Calculated properties

compound	symmetry	case	functional	result
CuIn3P2S2	Fmm2	temperature: 600, bands: hse06, carriers: electrons, doping: 19	phonons at Γ and the response to a field (r²SCAN)	static permittivity, as AMSET was given it 13.4; polar phonon's effective energy 34 meV
GaMg2Pd2	Immm	(013) surface	DFT (r2SCAN)	surface energy 1.05 J/m2
PdTe5	P2/m	-	r²SCAN+rVV10	density 7.22 g/cm³; energy above competing phases 29 meV/atom; cohesive energy 2.95 eV/atom; states at Fermi level 0.38 per eV per atom
CsCl-type RhSc	-	-	DFT (r2SCAN)	bulk modulus 151 GPa